Computed values

- Pca2_1 ZrO$_2$ (001) slab in vacuum (6 cation layers), polar axis c, 1×2 cell, with 2 × (OH⁻ added on the positive face and H⁺ added on the negative face), doped with 2 Y for Zr and 1 O vacancy per 53 Å² cell, dopants in the middle layers: one-shot HSE06 on r²SCAN+rVV10 orbitals and geometries (remark: not checked against measurements; the doped film is only metastable; includes a rearrangement of a face) energy of solution of cubic bixbyite Y$_2$O$_3$ with formation of monoclinic ZrO$_2$ -0.131 eV per Y